Simulation summary

1. Bi2NiHfO6 (P21/c): r²SCAN+U+rVV10 enthalpy of formation -2.0 eV per atom
2. ordered ZnTe0.6Se0.4 (P21, no. 4): r²SCAN+rVV10 enthalpy of formation -0.6 eV per atom
3. Ni3TlBiS2 (R-3m, no. 166): r²SCAN enthalpy of formation -0.3 eV per atom
4. Fe3NiPd4Al8 (Pm-3m): r²SCAN+rVV10 enthalpy of formation -0.6 eV per atom
5. ZrV2O6 (P21/c, no. 14): r²SCAN+U enthalpy of formation -2.9 eV per atom
6. NiMnRuO4 (Imma, no. 74): r²SCAN+U enthalpy of formation -1.5 eV per atom
7. BiHg3SeS3Br (Pm, no. 6): r²SCAN+rVV10 enthalpy of formation -0.3 eV per atom
8. Cr4B (P4/mcc, no. 124): r²SCAN enthalpy of formation 0.3 eV per atom
9. GaZr3N5 (C2/m): r²SCAN enthalpy of formation -1.5 eV per atom
10. Tl2CaO4 (Cmcm, no. 63): r²SCAN enthalpy of formation -1.5 eV per atom
11. SrFe2S4 (I422, no. 97): r²SCAN enthalpy of formation -1.1 eV per atom
12. Ni2O3 (R-3, no. 148): r²SCAN+U enthalpy of formation -1.0 eV per atom; vs lab value: Ni2O3 (phase not stated): formation enthalpy -489.5 kJ/mol